the reaction Ru(C2H5)Cp(CO)2* → Ru(C2H5)Cp(CO)* + CO* on Ru(0001) precovered with 3.1 C2H5 per nm², 1.59 nm² cell by harmonic transition-state theory on optB88-vdW//rev-vdW-DF2 (remark: the same calculation in rev-vdW-DF2 missed its lab check on clean surfaces' barriers; the barrier may be too high, as the path starts above the reactants' lowest state; may be too fast, as any rise to the separated fragments isn't counted) -> log10 kf(200 °C) in s⁻¹ 9.5, log10 kf(300 °C) in s⁻¹ 10.2, log10 kf(400 °C) in s⁻¹ 10.7, log10 of the reactive uptake coefficient at 300 °C, excluding site blocking by the layer 0.0
the reaction Mo(CH2CHCH2)Cp(CO)2* → Mo(CH2CHCH2)(CO)2* + (Cp)* on Mo(321) by harmonic transition-state theory on optB88-vdW//rev-vdW-DF2 (remark: the same calculation in rev-vdW-DF2 missed its lab check on barriers; the barrier may be far too high, as the path may not begin at the reactant's lowest pose) -> log10 kf(200 °C) in s⁻¹ 5.2, log10 kf(300 °C) in s⁻¹ 6.8, log10 kf(400 °C) in s⁻¹ 8.0, log10 kb (s⁻¹ per site, unit coverages) at 300 °C -7.5, log₁₀ of the surface reaction probability per collision from the gas phase at 300 °C 0.0